MgO2 [Pa-3] was studied in r2SCAN, of the electrons alone, at long wavelengths, where its refractive index equals 1.688 and its birefringence equals 0.000.
Within r2SCAN, of the electrons alone, at long wavelengths, Al₂SnO₅ [#63] is found to have a refractive index of 1.802 and a birefringence of 0.097.